Computed values

crystal, system, functional, shortest nonbonded N···H distance between adsorbate N and surface H [Å]
"SiMe3(NMe2) adsorbed on Ge(110), with one H on each top Ge atom", "coverage 0.74 per nm², intact", r2SCAN+rVV10, 2.48